First-principles data

Task: estimate the r2SCAN result for the (O_i + C_Ge) complex in Ge (expt. lattice, Q = 0) (remark: such values missed their lab check; one k-point can split like atoms by about 0.3 eV).
Answer: initial-state Ge 2p BE shift vs. pristine bulk (one atom at 3.5 Å from the defect center, lower-valued of 2 distinct environments there) -0.02 eV, Ge 2p BE(defective) − BE(pristine), initial state only, single atom, higher-valued of 2 kinds of site at 3.5 Å from the defect centre 0.09 eV, mean initial-state Ge 2p binding energy shift of 2 atoms at 3.9 Å from the defect centre, relative to the pristine crystal -0.21 eV, mean initial-state Ge 2p binding energy shift of 2 atoms at 4.6 Å from the defect centre, relative to the pristine crystal 0.02 eV, initial-state Ge 2p BE shift vs. pristine bulk (one atom, 5.1 Å from defect center) -0.06 eV and mean initial-state Ge 2p binding energy shift of 2 atoms at 6.1 Å from the defect centre, relative to the pristine crystal -0.11 eV